Simulation summary

r2SCAN on HSE06 geometries run on C (Fd-3m), B on C's site next to Ge on C's site, charge 0, spin 1/2, about C3v symmetry, nucleus: C with 4 C at 1.52 to 1.56 Å, 4.23 Å from the atom with the most spin, mean of 3 alike finished: atomic spin population (Voronoi partitioning) = 0.018 electrons
HSE run on monoclinic HfO2 (P21/c), Nb on Hf's site next to a vacancy of O, charge -2, spin 1/2, on the O site with 4 Hf at a mean 2.20 Å, about C1 symmetry, nucleus: Hf with 7 O at 2.04 to 2.28 Å, 3.45 Å from the atom with the most spin finished: atomic spin population (Voronoi partitioning) = 0.002 electrons, integrated d spin density inside the atomic PAW sphere = 0.001 electrons
PBEsol on HSE06 geometries run on 4H-SiC (P63mc), S on C's site next to Ti on Si's site, 4H polytype, charge 0, spin 1, on the quasi-cubic site of C and the quasi-cubic site of Si, about C3v symmetry, nucleus: Si with 3 C at 1.84 to 1.86 Å and 1 S at 2.16 Å, 3.73 Å from the atom with the most spin, mean of 3 alike finished: atomic spin population (Voronoi partitioning) = 0.039 electrons
HSE run on ordered Hf0.5Zr0.5O2 (Pc, monoclinic), fluorine substitutional on oxygen complexed with a lanthanum substitutional on hafnium, polar orthorhombic phase, Hf and Zr in alternate (001) planes, charge -1, spin 1/2, on the O site with 1 Hf and 2 Zr at a mean 2.11 Å, about C1 symmetry, nucleus: F with 2 Zr at 2.16 to 2.19 Å and 1 La at 2.44 Å, part of the defect, 2.16 Å from the atom with the most spin finished: atomic spin population (Voronoi partitioning) = 0.014 electrons, spin-up minus spin-down p occupation in the atom's PAW sphere = 0.001 electrons
r2SCAN on HSE06 geometries run on hexagonal lanthanum oxide (P-3m1, trigonal), zinc substitutional on lanthanum, charge +1, spin 1, about Cs symmetry, nucleus: La with 7 O at 2.35 to 2.81 Å, 2.76 Å from the atom with the most spin, mean of 2 alike (remark: a lower, rearranged state exists) finished: atomic spin population (Voronoi partitioning) = -0.006 electrons
HSE run on Si (silicon), zinc on a lattice site complexed with an interstitial chromium atom, charge 0, spin 2, about Cs symmetry, nucleus: Si with 4 Si at 2.33 to 2.36 Å, 4.88 Å from the atom with the most spin finished: atomic spin population (Voronoi partitioning) = 0.021 electrons, s-orbital spin population in the atom's PAW sphere = 0.004 electrons, spin-up minus spin-down p occupation in the atom's PAW sphere = 0.006 electrons, integrated d spin density inside the atomic PAW sphere = 0.001 electrons
DD-PBE0 on HSE06 geometries run on GaAs (gallium arsenide), tin substitutional on gallium complexed with an interstitial hydrogen atom, charge +1, spin 1/2, about C3v symmetry, nucleus: Ga with 4 As at 2.45 to 2.47 Å, 6.91 Å from the atom with the most spin, mean of 3 alike (remark: this charge is never the stable one) finished: atomic spin population (Voronoi partitioning) = 0.002 electrons
r2SCAN on HSE06 geometries run on AlN (aluminum nitride), gallium substitutional on aluminum complexed with a hafnium substitutional on aluminum, charge 0, spin 1/2, about C1 symmetry, nucleus: Hf with 5 N at 2.02 to 2.94 Å, part of the defect and with the most spin finished: atomic spin population (Voronoi partitioning) = 0.313 electrons
PBEsol on HSE06 geometries run on hafnon (hafnium silicate), silicon on the hafnium site complexed with silicon on the hafnium site, charge +1, spin 1/2, about C1 symmetry, nucleus: Si with 4 O at 1.60 to 1.71 Å, part of the defect, 7.07 Å from the atom with the most spin finished: atomic spin population (Voronoi partitioning) = 0.000 electrons
r2SCAN on HSE06 geometries run on sinoite (disilicon dinitride oxide), fluorine substitutional on oxygen complexed with a phosphorus substitutional on silicon, charge +1, spin 1/2, about C1 symmetry, nucleus: F with 1 Si at 1.60 Å, part of the defect, 2.86 Å from the atom with the most spin finished: atomic spin population (Voronoi partitioning) = 0.001 electrons
DD-PBE0 on HSE06 geometries run on rutile tin dioxide (P4_2/mnm, tetragonal), indium substitutional on tin complexed with a niobium substitutional on tin, charge +1, spin 1/2, about Cs symmetry, nucleus: Nb with 6 O at 1.90 to 2.05 Å, part of the defect, 5.02 Å from the atom with the most spin finished: atomic spin population (Voronoi partitioning) = 0.000 electrons
r2SCAN on HSE06 geometries run on GaP (gallium phosphide), phosphorus on the gallium site, charge -1, spin 1/2, about C3v symmetry, nucleus: Ga with 4 P at 2.35 to 2.37 Å, 3.11 Å from the atom with the most spin, mean of 3 alike finished: atomic spin population (Voronoi partitioning) = 0.004 electrons
PBEsol on HSE06 geometries run on GaN (gallium nitride), interstitial platinum atom, charge +1, spin 1/2, about C1 symmetry, nucleus: Ga with 4 N at 1.89 to 2.10 Å and 1 Pt at 2.45 Å, 2.45 Å from the atom with the most spin finished: atomic spin population (Voronoi partitioning) = 0.007 electrons
PBEsol on HSE06 geometries run on monoclinic ZrO2 (P21/c), Cl on O's site next to Mg on Zr's site, charge -2, spin 1/2, on the O site with 3 Zr at a mean 2.09 Å, about C1 symmetry, nucleus: Zr with 7 O at 2.03 to 2.28 Å, 3.98 Å from the atom with the most spin finished: atomic spin population (Voronoi partitioning) = 0.033 electrons